DFT results

[DFT-PBEsol] RuCoSi2 (P21), neutral Co vacancy, 32-atom cell: electronic density of states near the Fermi level (within about 0.4 eV) = 0.531 states/eV per atom, spin polarisation near the Fermi level = -7.79 %, highest spin moment of any atom = 0.587 Bohr magnetons